Computed values

Cd2Zn2Se3Te (C2), (001) plane strained biaxially by +1%, remaining dimensions unchanged
functional: mBEEF
electron effective mass: 0.11 m0

Zr-Ta-Mo compound ZrTa4Mo (Amm2), +3% equibiaxial strain in (010)
functional: r2SCAN
mean atomic volume: 18.7 Å³ per atom

Co2NiAl2 (R3m)
functional: PBEsol
B_0: 183 GPa

CuMn2InS4 (copper manganese indium sulfide) (I-42m), constrained to the CuMn2InSe4 lattice
functional: HSE06
computed E_g: 2.03 eV

Sn5Ge10Pb (P3m1), -2% equibiaxial strain in (0001)
functional: PBEsol
density of states N(E) averaged over approximately E_F ± 0.4 eV: 0.152 states/eV per atom
mean biaxial stress (tension positive): -2.541 GPa

alpha-SnO, [001], [110] shear strain component = +2.4%
functional: HSE06+D3(BJ)
computed smallest valence-to-conduction band gap at the same k-point: 2.595 eV
measured: unstrained SnO (P4/nmm): smallest direct gap = 2.5 eV

In4B2Sb3As3 (P-4m2)
functional: r2SCAN
B_0: 61 GPa

Mn-Pd-Ni compound Mn4Pd3Ni (I4/mmm)
functional: HSE12s
net magnetization: 2.37 μB/atom

Heusler TiRu2Al
functional: PBEsol
B_0: 229 GPa

monoclinic AlNbO4 (C2/m)
functional: AM05
computed smallest valence-to-conduction band gap at the same k-point: 3.745 eV

Ni2SSe (I-4m2)
functional: PET-OMat-S (machine-learned potential)
ΔH_f: -0.24 eV per atom

Ag3SO4F (P-43m), -1.2% equibiaxial strain in (001)
functional: PBEsol
computed smallest valence-to-conduction band gap at the same k-point: 1.667 eV